Simulation summary

LDA on r2SCAN+rVV10 geometries predicts that a SrRuO3/t-BaTiO3 (P4mm)/SrRuO3 (001) junction with RuO2-terminated electrodes at zero bias (short circuit) (ferroelectric thickness 17 cation layers, BaO terminal planes, cubic perovskite SrRuO3 contacts strained to match the film, ideally abrupt interfaces, one domain) (remark: not checked against measurements; sensitive to spin; a band edge may be pinned at the Fermi level) has an out-of-plane electric field in the film (negative if it opposes the polarization) of -2.1 MV/cm. PBEsol on r2SCAN+rVV10 geometries predicts that a zero-bias MIM junction of FE Hf0.5Zr0.5O2(001) (Pca2_1) with W(110) on both sides (8 cation planes thick, ordered alloy, bcc W strained to fit the film, abrupt single-domain model, polarization counted from cubic fluorite, with 1/2 O removed and 1/2 F added for each outermost cation at its top interface, polarized away from the top interface) (remark: not checked against measurements) has an out-of-plane electric field in the film (negative if it opposes the polarization) of 2.6 MV/cm. TASK on r2SCAN+rVV10 geometries gives a shorted capacitor of polar (Pca21) Hf0.5Zr0.5O2 (111) between Ru(0001) electrodes (6 cation planes thick, ordered alloy, hcp Ru strained to fit the film, abrupt single-domain model, polarization counted from cubic fluorite, with 1/2 O added for each outermost cation at its top interface, polarized away from the top interface) (remark: not checked against measurements) an out-of-plane electric field in the film (negative if it opposes the polarization) of -2.2 MV/cm. r2SCAN+rVV10 gives a wurtzite-type GaN(0001) capacitor with Ta-terminated TaN(111) electrodes at zero bias (8 cation layers thick, rock-salt TaN strained to match the film, single domain) (remark: not checked against measurements; an interface reacted; a band edge is near the Fermi level in r2SCAN+rVV10, so carriers may spill into the film) an out-of-plane electric field in the film (negative if it opposes the polarization) of -2.4 MV/cm. PBEsol on r2SCAN+rVV10 geometries gives a zero-bias MIM junction of FE ZrO2(001) (Pca2_1) with Zr(0001) on both sides (single-domain film of 8 cation planes, atomically sharp contacts to hcp zirconium strained to match it, polarization with respect to the cubic fluorite phase) (remark: not checked against measurements; the electrode is strained by up to 6.2%; an electrode reconstructed) an out-of-plane electric field in the film (negative if it opposes the polarization) of 1.1 MV/cm. PBEsol on r2SCAN+rVV10 geometries predicts that a polar tetragonal (P4mm) PbTiO3(001) slab between the (001) faces of two short-circuited platinum electrodes (thickness 17 cation planes, terminated by PbO, in-plane biaxial strain -1%, face-centered cubic platinum strained to match the ferroelectric, abrupt junctions, single-domain state) (remark: not checked against measurements) has an out-of-plane electric field in the film (negative if it opposes the polarization) of -1.1 MV/cm. TASK on r2SCAN+rVV10 geometries predicts that a shorted MIM capacitor with a wurtzite Al0.67Sc0.33N(0001) dielectric and Pd(111) electrodes (8 cation layers, ordered zigzag chains of the minority cation, mismatch taken up by straining the fcc Pd, abrupt interfaces, no domain walls) (remark: not checked against measurements) has an out-of-plane electric field in the film (negative if it opposes the polarization) of -1.8 MV/cm. LDA on r2SCAN+rVV10 geometries gives a shorted MIM capacitor with a wurtzite Al0.67Sc0.33N(0001) dielectric and Pt(111) electrodes (8 cation planes thick, ordered alloy with zigzag chains of the rarer cation, fcc Pt strained to fit the film, single domain, with 1 N added for each outermost cation at its top interface, polarized away from the top interface) (remark: not checked against measurements; an interface reacted) an out-of-plane electric field in the film (negative if it opposes the polarization) of -0.7 MV/cm. r2SCAN+rVV10 predicts that a shorted capacitor of polar (Pca21) Hf0.5Zr0.5O2 (111) between Ag(111) electrodes (6 cation planes thick, ordered alloy, fcc Ag strained to fit the film, abrupt single-domain model, polarization counted from cubic fluorite) (remark: not checked against measurements; the electrode is strained by up to 6.6%; an electrode reconstructed) has an out-of-plane electric field in the film (negative if it opposes the polarization) of -4.6 MV/cm. LDA on r2SCAN+rVV10 geometries predicts that a zero-bias MIM junction of FE HfO2(001) (Pca2_1) with Cu(111) on both sides (8 cation layers thick, fcc Cu strained to match the film, abrupt interfaces, single domain, polarization referenced to cubic fluorite) (remark: not checked against measurements; the electrode is strained by up to 5.3%) has an out-of-plane electric field in the film (negative if it opposes the polarization) of 1.1 MV/cm. PBEsol on r2SCAN+rVV10 geometries predicts that the short-circuited NiSi2/o-HfO2/NiSi2 heterostructure (polar Pca2_1 phase, Si-terminated electrodes, all layers (111)-oriented) (6 cation layers thick, fluorite-type NiSi2 strained to match the film, abrupt interfaces, single domain, polarization relative to cubic fluorite) (remark: not checked against measurements; the electrode is strained by up to 6.5%) has an out-of-plane electric field in the film (negative if it opposes the polarization) of 2.8 MV/cm. r2SCAN+rVV10 predicts that a metal–ferroelectric–metal stack (P4mm BaTiO3 (001) film, TiC (001) electrodes, short-circuited) (17 cation planes thick, ending in BaO, rock-salt TiC strained to fit the film, abrupt single-domain model) (remark: not checked against measurements; the electrode is strained by up to 8.2%; carriers spilled into the film in r2SCAN+rVV10, so barriers and fields reflect a pinned band edge, not the interface) has an out-of-plane electric field in the film (negative if it opposes the polarization) of 0.9 MV/cm.